Computed values

Task: estimate the HSE06 on r2SCAN geometries result for a Ga atom (bonded to 4 O at 1.81 to 1.90 Å) in a-GaZnO (Ga:Zn = 2:1) (defect-free, melt-quenched sample 7) (remark: such values missed their lab check; a learned potential made the glass).
Answer: ⁷¹Ga quadrupole coupling constant (C_Q) 16.5 MHz